formula & space group & functional & result \\
\hline
Sr$_3$Al & Cmcm & r²SCAN & ħω_p 2.45 eV; RMS Fermi velocity 4.35 ×10⁵ m/s; figure of merit ρ$_{0λ}$ 38.8 ×10⁻¹⁶ Ω m²; minimum unscreened plasma frequency 1.53 eV; max. plasma freq. 3.35 eV; resistivity–mean free path product along the best axis 23.5 ×10⁻¹⁶ Ω m² \\
BaSc4S6 & Cmcm & r²SCAN & product of resistivity and electron mean free path along the least favourable axis 102 ×10⁻¹⁶ Ω m² \\